Ag3 C2 Na1 O6 in P$\bar{3}$m1, No. 164 by PBEsol+D3 (remark: doubtful: the cell and its end members may not have kept one structure) -> Na$_{2}$CO$_{3}$–Ag$_{2}$CO$_{3}$ mixing energy (P63/mmc endmembers as reference) -9.488 meV per atom